CdI in R3m / r2SCAN+rVV10 / density: 5.38 g/cm³ / energy above competing phases: 54 meV/atom / cohesive energy: 1.87 eV/atom